Computed values

compound & system & functional & remark & result \\
\hline
amorphous Si$_{3}$N$_{4}$, surface groups: 4.3 NH$_{2}$/nm² + 4.3 NH/nm² & reaction [C2H3O2]* + Ru(chd)(CO)3 → [C2H3O2]Ru(chd)(CO)2* + CO (Ru(chd)(CO)3 = tricarbonyl(1,3-cyclohexadiene)ruthenium) at a full inhibitor layer of acetic acid (bound by AcOH + NH2* → C2H3O2* + NH3; 4.3 per nm²), less one molecule per cell,, 1.16 nm² of surface per supercell & optB88-vdW//r2SCAN+rVV10 & not checked against measurements; from a constrained structure, not a true saddle; its edge-sharing tetrahedra may be unusually reactive; one patch of a glass that a learned potential made; the slab has a lower form & ΔE$_{TS}$ (vs. separated reactants) 0.90 eV; activation barrier relative to the adsorbed state 1.87 eV \\
pristine Cu(111) & reaction HfCp(NMe2)3 → C11H22HfN3* + H* (by C-H scission; HfCp(NMe2)3 = (cyclopentadienyl)tris(dimethylamido)hafnium) at a full inhibitor layer of butylphosphonic acid (bound by BuPO3H2 → PC4H10O3* + ½ H2; 5.4 per nm²), less one molecule per cell,, 1.48 nm² of surface per supercell & rev-vdW-DF2//r2SCAN+rVV10 & not checked against measurements; a surface atom is drawn up, over an unknown barrier; from a constrained structure, not a true saddle; the inhibitors move aside, over an unknown barrier; the reference layer relaxed to a lower form & ΔE$_{TS}$ (vs. separated reactants) 2.48 eV; activation barrier relative to the adsorbed state 2.97 eV; ΔE$_{TS}$, inhibited minus uninhibited surface, each at its best site 2.82 eV \\
amorphous SiO2 with 4.1 OH per nm² & reaction O-H* + Ru(EtCp)(dmpd) → O-Ru(EtCp)* + Hdmpd (Ru(EtCp)(dmpd) = (2,4-dimethylpentadienyl)(ethylcyclopentadienyl)ruthenium) at a full inhibitor layer of acetic acid (bound by AcOH + OH* → C2H3O2* + H2O; 3.4 per nm²), less one molecule per cell,, 1.45 nm² cell & HSE06-D3(BJ)//r2SCAN+rVV10 & not checked against measurements; one patch of a glass that a learned potential made; the slab has a lower form & ΔE$_{TS}$ (vs. separated reactants) 0.74 eV; activation barrier relative to the adsorbed state 1.60 eV; ΔE$_{TS}$, inhibited minus uninhibited surface, each at its best site 1.30 eV; E(adsorbed products) − E(separated reactants) -0.26 eV; net reaction energy with reactants and products at infinite separation 1.03 eV \\
amorphous Al$_{2}$O$_{3}$ film surface with an areal OH density of 7.2/nm² & reaction Mo(CO)6 → Mo(CO)5* + CO at a full inhibitor layer of methanethiol (bound by MeSH + OH* → CH3S* + H2O; 4.5 per nm²), 1.11 nm² of surface per supercell & HSE06-D3(BJ)//r2SCAN+rVV10 & not checked against measurements; from a constrained structure, not a true saddle; one patch of a glass that a learned potential made; the slab has a lower form & ΔE$_{TS}$ (vs. separated reactants) 2.18 eV; activation barrier relative to the adsorbed state 2.97 eV \\
amorphous HfO2 with 6.7 OH per nm² & reaction O-H* + Hf(NMe2)4 → O-Hf(NMe2)3* + HNMe2 (Hf(NMe2)4 = tetrakis(dimethylamido)hafnium) at a full inhibitor layer of pyrrole (bound by pyrrole + OH* → C4H4N* + H2O; 3.3 per nm²), less one molecule per cell,, 1.19 nm² cell & ωB97M-V//r2SCAN+rVV10 & not checked against measurements; one patch of a glass that a learned potential made; the top may be a constrained point on the way into the layer & ΔE$_{TS}$ (vs. separated reactants) -1.24 eV; ΔE$_{TS}$, inhibited minus uninhibited surface, each at its best site 0.88 eV \\
pristine Ru(0001) & reaction Ta(NMe2)5 → C10H29N5Ta* + H* (by C-H scission; Ta(NMe2)5 = pentakis(dimethylamido)tantalum) at a full inhibitor layer of aniline (bound by aniline → C6H6N* + ½ H2; 1.9 per nm²), less one molecule per cell,, 1.57 nm² of surface per supercell & r2SCAN+rVV10 & not checked against measurements & ΔE$_{TS}$ (vs. separated reactants) -0.89 eV; activation barrier relative to the adsorbed state 0.50 eV; ΔE$_{TS}$, inhibited minus uninhibited surface, each at its best site 1.25 eV; E(adsorbed products) − E(separated reactants) -1.92 eV \\
bare W(110) & reaction MoCp2H2 → MoH(C5H5)2* + H* (MoCp2H2 = bis(cyclopentadienyl)dihydridomolybdenum) at a full inhibitor layer of (dimethylamino)trimethylsilane (bound by SiMe3(NMe2) → SiC5H14N* + ½ H2; 2.0 per nm²), less one molecule per cell,, 1.48 nm² cell & optB88-vdW//r2SCAN+rVV10 & not checked against measurements; from a constrained structure, not a true saddle & ΔE$_{TS}$ (vs. separated reactants) -3.50 eV; activation barrier relative to the adsorbed state 0.25 eV; ΔE$_{TS}$, inhibited minus uninhibited surface, each at its best site 0.77 eV \\